First-principles data

Calculations on InPt$_2$Zr in Fm$\bar{3}$m, cubic with r2SCAN meta-GGA yield a DOS(E$_F$) (with SOC) of 0.54 per eV per atom.

With r2SCAN meta-GGA, we obtain for GaIrSr$_4$ in C2/c, monoclinic a DOS(E$_F$) (with SOC) of 0.34 per eV per atom.

Calculations on Ge$_4$HfNi$_6$ in P$\bar{6}$m2, hexagonal with r2SCAN meta-GGA yield a DOS(E$_F$) (with SOC) of 0.63 per eV per atom.

With r2SCAN meta-GGA, we obtain for Ca$_2$CuIr$_3$Si$_4$ in P$\bar{4}$m2, tetragonal a DOS(E$_F$) (with SOC) of 0.51 per eV per atom and an atomization energy per atom with SOC of 5.36 eV/atom.

Calculations on FeNi3Pt4 in I4/mmm with r2SCAN meta-GGA yield a DOS(E$_F$) (with SOC) of 0.84 per eV per atom and an atomization energy per atom with SOC of 5.07 eV/atom.

Calculations on Rh$_2$Sn$_3$ in P6$_3$/mmc, hexagonal with r2SCAN meta-GGA yield a DOS(E$_F$) (with SOC) of 0.33 per eV per atom.

Calculations on Ga$_4$IrPd$_2$Sr in R$\bar{3}$m, rhombohedral with r2SCAN meta-GGA yield a DOS(E$_F$) (with SOC) of 0.46 per eV per atom.

Calculations on Ir$_7$Si$_6$Ti$_4$ in Im$\bar{3}$m, cubic with r2SCAN meta-GGA yield a DOS(E$_F$) (with SOC) of 0.29 per eV per atom and an atomization energy per atom with SOC of 6.27 eV/atom.

With r2SCAN meta-GGA, we obtain for GaPPt$_5$ in P4/mmm, tetragonal a DOS(E$_F$) (with SOC) of 0.14 per eV per atom.

With r2SCAN meta-GGA, we obtain for Au$_2$InLa in Pmmn, orthorhombic a DOS(E$_F$) (with SOC) of 0.46 per eV per atom.

Calculations on Ga$_2$Ir$_3$Zn$_2$ in R$\bar{3}$m, rhombohedral with r2SCAN meta-GGA yield a DOS(E$_F$) (with SOC) of 0.44 per eV per atom.

Calculations on Hf$_4$NiRu$_3$ in Pmmm, orthorhombic with r2SCAN meta-GGA yield a DOS(E$_F$) (with SOC) of 0.29 per eV per atom and an atomization energy per atom with SOC of 6.60 eV/atom.